First-principles data

Crystal & System & Functional & Remark & Change in specific resistance relative to the clean grain boundary [fΩ m²] & Area-normalized resistance [fΩ m²] & Electron reflection coefficient R (mean) [%] & Ballistic Landauer conductance per unit area [×10¹⁵ S/m²] \\
\hline
W at the Σ11 (113)[1-10] symmetric tilt grain boundary in bcc Mo & substituting for Mo, 1.01 solute atoms per nm² & LAK + Landauer transport & the same calculation in r2SCAN missed its lab check on pure metals' clean boundaries; the solute hardly binds there; the solute's site lies off the boundary plane; may not be converged & 0.009 & 0.919 & 51.9 & 0.5650 \\